* Ba2LuScAu2Te6 (C2/m): r²SCAN0 (remark: doubtful: the cell and its end members may not have kept one structure) mixing enthalpy with respect to Cmcm BaScAuTe3 and Cmcm BaLuAuTe3 -0.258 meV per atom